| Formula | Symmetry | System | Method | Remark | Result |
|---|---|---|---|---|---|
| cubic BAs | F-43m | C on As's site, charge -1, no free-carrier scattering, 1e20 defects/cm³ | r²SCAN + T-matrix and Boltzmann transport | this method missed its lab check on dopants that give free carriers | thermal conductivity (lattice part, 200 K) 298 W/(m·K); thermal conductivity (lattice part, 400 K) 180 W/(m·K); thermal conductivity (lattice part, 600 K) 140 W/(m·K) |
| 4H-SiC | P63mc | interstitial Ta, net spin 0 μB at charge +3 and 1 μB at charge +2 | DD-r²SCAN + one-dimensional multiphonon theory with HSE06 coupling | the repulsion is overstated; such values missed their lab check badly, and real capture can be far faster | direct MPE hole capture cross section at 300 K (initial charge +2) 3.7e-23 cm² |
| germanium-doped ZrO2 in the polar Pca2_1 phase, Ge on 3.12% of cation sites | - | zero stress, single Zr31GeO64 SQS, lowest-energy unconstrained switching path found, 32 f.u. reversed | r²SCAN | not checked against measurements | polarization switching barrier 16.2 meV per formula unit |
| hydroxylated monoclinic ZrO2(-111) facet bearing 4.5 bridging OH groups per square nanometer | - | tricarbonyl(trimethylenemethane)ruthenium adsorbed on a full inhibitor layer of acetylacetone (enol) (bound by Hacac + OH* → C5H7O2* + H2O; 3.0 per nm²), less one molecule per cell,, 1.33 nm² supercell, gas pressure 10 Pa | transition-state theory on rev-vdW-DF2//r²SCAN+rVV10 | not checked against measurements; the reference layer relaxed to a lower form; with estimated vibrations | log10 θ_mol,eq (fractional, non-reactive) at 250 °C -9.7 |